Rh(CH$_2$CHCH$_2$)$_2$(ads) → Rh(CH$_2$CHCH$_2$)(ads) + CH$_2$CHCH$_2$(ads) on RhSi(011) with Si termination, MnP structure type, axes b < a < c by optB88-vdW//rev-vdW-DF2 (remark: the same calculation in rev-vdW-DF2 missed its lab check) → activation barrier from the adsorbed reactant 0.44 eV
clean, stepped (001) surface of silicon (2×1, SB steps, rebonded edge), reaction SiH3CH3(g) → SiH2CH3* + H* (dissociative adsorption) at two neighbouring rebonded atoms at a step's foot (bare Si and bare Si), in-plane supercell area 4.73 nm² by transition-state theory on HSE06-D3(BJ)//r²SCAN+rVV10 (remark: r2SCAN+rVV10 missed its lab check on barriers; the steps were kept buckled, though a level form with spins is lower in some methods) → log10 of the rate of crossing the barrier in s⁻¹ (from the gas at 1 Torr, per free site, 600 °C) 4.5, log10 of the rate of crossing the barrier in s⁻¹ (from the gas at 1 Torr, per free site, 800 °C) 4.1, log10 of the rate of crossing the barrier in s⁻¹ (from the gas at 1 Torr, per free site, 1000 °C) 3.9
TaN (space group P-6m2), WC-type structure, under a constant hydrostatic pressure of 8 GPa, in tension along [2-1-10], other stresses relaxed, stress and strain counted from the hydrostatic state by RPBE → true tensile stress (at 27.5% tensile strain) 60.7 GPa
Rh (space group Fm$\bar{3}$m), uniaxial tension along [111] superimposed on a constant hydrostatic tensile stress of 2 GPa, other stress components relaxed, stress and strain relative to the hydrostatic state by r2SCAN (remark: run without spin, though a magnetic state lies lower at the highest stress; past the first instability in r2SCAN) → transverse strain (along [1-10], at 25% tensile strain) -3.2 %
a (001) superlattice of rock-salt SrO and BaO, 2 and 1 cation planes in turn, stress-free, space group I4/mmm, pseudocubic axes a ≤ b by PBEsol (remark: not checked against measurements) → lattice constant a 5.268 Å, lattice constant b 5.268 Å, lattice constant c 5.255 Å, volume per formula unit 36.45 Å³
gas-phase dissociation ZnCl2(AsH3)⁺ (in loosely held pieces) → ZnCl(AsH3) + Cl⁺ by ωB97M-V//ωB97X-D3(BJ) (remark: not checked against measurements; DFT may falsely share the charge between the ion's pieces) → dissociation energy at 0 K 8.08 eV
Al(CH$_3$)$_3$_ads + MoO$_2$I$_2$_ads → Al(CH$_3$)$_3$I_ads + MoO$_2$I_ads over Mo(110) by harmonic transition-state theory on rev-vdW-DF2 (remark: this method missed its lab check on barriers; close to its periodic image, so may depend on the cell's size; only an estimate, as no saddle converged) → log10 of the forward rate constant in s⁻¹ (200 °C, per site at unit coverages) 0.0, log10 of the forward rate constant in s⁻¹ (300 °C, per site at unit coverages) 2.4, log10 of the forward rate constant in s⁻¹ (400 °C, per site at unit coverages) 4.0
single Ru adatom on one pseudomorphic layer of Ta grown on W(110) by RPBE (remark: the same calculation in r2SCAN+rVV10 missed its lab check on metal adatoms; the added element's arrangement is assumed) → adsorption energy from the free atom (negative if bound) -6.106 eV